decomposition of HCOOH* into CHOH* and O* over Ru(0001) with MeCp preadsorbed at 1.9 × 10¹⁴ cm⁻², slab cell with a surface area of 1.59 nm²; harmonic transition-state theory on rev-vdW-DF2 (remark: this method missed its lab check on clean surfaces' barriers; an adsorbed state may be short-lived); log₁₀(k_−1/s⁻¹), reverse step, per site with θ = 1 for each reacting adsorbate, T = 300 °C 1.9
monoclinic HfO₂ (space group P2₁/c, no. 14), defect pair of scandium incorporated on the hafnium sublattice and tantalum incorporated on the hafnium sublattice, charge +1, spin 1/2, about C1 symmetry, nucleus: Ta with 7 O at 1.94 to 2.23 Å, part of the defect, 5.35 Å from the atom with the most spin; DFT-HSE06 (remark: transition-metal guests' couplings missed their lab check; the isotropic part lacks core polarization; in a test radical the isotropic part was over 25% off the all-electron value); axial component b of the ¹⁸¹Ta hyperfine tensor (A∥ = A_iso + 2b) 0.05 MHz
monoclinic InGaZnO₄ (space group P2/m, no. 10), defect pair of tungsten incorporated on the indium sublattice and antisite zinc on the gallium sublattice, Ga and Zn ordered in rows, charge 0, spin 1, on the In site with 6 O at a mean 2.19 Å, about Cs symmetry, nucleus: Ga with 5 O at 1.86 to 2.16 Å, 3.6 Å from the atom with the most spin; DFT-HSE06 (remark: sensitive to the k-mesh); ⁶⁹Ga quadrupole coupling constant 15.1 MHz; electric field gradient asymmetry parameter 0.03; atomic spin population (Voronoi partitioning) 0.001 electrons; s-orbital spin population in the atom's PAW sphere 0.001 electrons; PAW-sphere p spin population of the atom 0.001 electrons
zinc-blende Si₀.₅Ge₀.₅, defect pair of a silicon monovacancy and the hydrogen interstitial, atomically ordered alloy, net magnetization 1 μB/cell (q = 0), 2 μB/cell (q = -1); DD-r²SCAN (remark: the spin is unsure; such values missed their lab check); Eem^vert (e⁻ capture, initial q = 0) 0.56 eV; Franck-Condon photoionization energy for electron release from charge -1 0.81 eV; vertical luminescence energy for valence-band hole capture, initial defect charge -1 0.29 eV; E_opt (vertical), hole photoionization to the valence band from charge 0 0.54 eV
orthorhombic TiSi₂ (space group Cmcm, no. 63), Pt solute, element-rich limits at μi = μi(pure element) or where a vacancy formation energy reaches zero, other compounds neglected; PBEsol on r²SCAN geometries (remark: not checked against measurements); activation energy for interstitial diffusion at equilibrium under Ti-rich conditions, referenced to the most stable site 5.79 eV; activation energy for interstitial diffusion at equilibrium under Si-rich conditions, referenced to the most stable site 4.78 eV
amorphous mixed oxide of indium, gallium and zinc in the atomic proportions 3:2:1, O atom (bonded to 2 In, 1 Ga and 1 Zn at 1.91 to 2.24 Å), no defects, quench #4; r²SCAN with semicore states (remark: such values missed their lab check; a learned potential made the glass); ¹⁷O quadrupolar coupling constant C_Q 3.27 MHz
the gas-phase protolysis Ni(CH2CHCH2)Cp + HBr → Ni(CH2CHCH2)Br + CpH; ωB97X-D3(BJ); reacting Ni-C bond length in reactant 1 2.08 Å; Mayer bond order (MBO) of the reactive Ni–C bond in the first reactant 1.74; Hirshfeld charge of Ni in the first reactant 0.10 e; length of the reacting H–Br bond in the second reactant 1.42 Å; H–Br Mayer bond order in the second reactant (reacting bond) 0.99
wurtzite AlN, defect pair of carbon incorporated on the nitrogen sublattice and scandium incorporated on the aluminum sublattice, charge 0, spin 1/2, about C3v symmetry, nucleus: Al with 4 N at 1.90 to 1.91 Å, 2.84 Å from the atom with the most spin; DFT-HSE06; ²⁷Al quadrupolar coupling constant 2.77 MHz; electric field gradient asymmetry parameter 0.00; atomic spin population (Voronoi partitioning) 0.002 electrons; PAW-sphere p spin population of the atom -0.002 electrons
aqueous cleavage of the Si-N bond of Si(SiH3)2(NH2)-NHSiH3 (a cluster model of silicon-rich nitride) by water (helped by H3PO4), 3 additional explicit water molecules, 1 M etchant, associative mechanism; ωB97M-V/C-PCM//B3LYP-D4 (remark: this method missed its lab check; no saddle was found, so a constrained structure stands in for it); first transition-state free energy referenced to the reactants at infinite separation (silicon–oxygen bond formation, 25 °C) 30.8 kJ/mol; free energy of the sixth transition state (Si-N bond breaking) relative to the isolated reactants at 25 °C 3.3 kJ/mol
unpassivated Si(111) surface in the 2×2 adatom–rest-atom structure, surface Si atom (bonded to 3 Si, and to S of the adsorbate; 0.2 Å above the adsorbate-free surface's top heavy atom) beside reacted EtSH (split into C2H5S (on Si) and H (on Si)), surface concentration Γ = 0.65 nm⁻²; PBEsol ΔSCF on r²SCAN+rVV10 geometries (remark: its lab check passed, but had no case like this; the real surface's full reconstruction is left out; other products may be lower); Si 2p3/2 binding energy (referenced to the vacuum level of the adsorbate-free surface, calibrated to one measured line) 104.81 eV; ΔBE(Si 2p3/2) vs. the substrate peak 0.58 eV
(0001) surface of α-Al₂O₃, hydroxylated with 15.3 bridging OH per nm², reaction O-H* + (O)2GaMe* → (O)3Ga* + CH4 (later ligand exchange; following O-H* + GaMe3 → O-GaMe2* + CH4 and then O-H* + O-GaMe2* → (O)2GaMe* + CH4; the grafted Ga is bonded to two O and one OH of the surface), A_cell = 1.37 nm²; r²SCAN+rVV10; zero-point-energy contribution to the activation barrier -0.15 eV; ΔZPE (reactants → separated products) -0.06 eV
Si nitride Si-N bond cleavage by HF₂⁻ (Si(NH₂)₃-NH₂ cluster, aqueous phase), 6 additional explicit H₂O, etchant at 1 mol L⁻¹, alternative pathway (associative) rather than the lowest found; ωB97M-V/SMD//B3LYP-D4 (remark: this method missed its lab check; ωB97M-V's Si-N barriers are far below those from measured etch rates); ΔG‡ at 25 °C (maximum rise in G from the reactants or any prior minimum) 22.7 kJ/mol
near-interface Si dangling bond (back bonds: 2 Si, 1 O) in HfSiO₄ on Si(001), 0.6 Å into the Si from interface 2, the lower (001) face of Si against HfSiO4, total charge 0, reaction: Si-H + HF → Si-F + H2; r²SCAN + harmonic transition-state theory (remark: one path at one site in one model; an end point may not be fully relaxed; more than one step, with one saddle converged; HSE06 and r2SCAN have different tops; only H's modes are counted; no tunnelling; not checked against measurements); forward H/D kinetic isotope effect at 125 °C 2.6; forward H/D kinetic isotope effect at 400 °C 2.0; reverse H/D kinetic isotope effect at 125 °C 1.5; reverse H/D kinetic isotope effect at 400 °C 1.7
cubic C (space group Fd3̄m, no. 227), defect pair of sulfur at a substitutional site and the hydrogen interstitial, charge 0, spin 1/2, about Cs symmetry, nucleus: C with 3 C at 1.51 to 1.54 Å and 1 S at 1.78 Å, 1.78 Å from the atom with the most spin; r²SCAN on HSE06 geometries (remark: in a test radical the isotropic part was over 25% off the all-electron value); isotropic ¹³C hyperfine coupling constant 148 MHz; anisotropic ¹³C HFC A_aniso (A∥ = A_iso + 2A_aniso) 9.37 MHz
gaseous AlCl3(NCMe), name: (acetonitrile)trichloroaluminium; G0W0@ωB97X-D3(BJ)//ωB97X-D3(BJ) (remark: not checked against measurements); BE of occupied level 2 (levels counted from the highest, degeneracies grouped) 11.2 eV; BE of occupied level 3 (levels counted from the highest, degeneracies grouped) 11.6 eV; BE of occupied level 4 (levels counted from the highest, degeneracies grouped) 12.8 eV; BE of occupied level 5 (levels counted from the highest, degeneracies grouped) 14.1 eV; BE of occupied level 6 (levels counted from the highest, degeneracies grouped) 15.0 eV; BE of occupied level 7 (levels counted from the highest, degeneracies grouped) 17.9 eV
β-Si₃N₄ (space group P6₃/m, no. 176), defect pair of germanium incorporated on the silicon sublattice and oxygen incorporated on the nitrogen sublattice, most stable configuration of each charge state; DD-r²SCAN (remark: not checked against measurements); trace of the relaxation volume tensor for q = +1, EF at the VBM 2.7 Å^3; relaxation volume in charge state +1 with the Fermi level at the conduction band minimum 4.9 Å^3; formation energy shift per percent of tensile biaxial (001) strain, q = +1, at EF = EV -65 meV/%; minimum ∂E_form/∂ε over orientations, uniaxial tension along [100] with lateral relaxation, charge state +1, Fermi level at Ev -27 meV/%; maximum strain derivative of the defect formation energy over orientations, uniaxial tension along [100], charge state +1, Fermi level at the VBM -9 meV/%